DFT results

C5H9F4Hg2NO2 (P1) by HSE06+D3 => cell volume per atom 10.6 Å³ per atom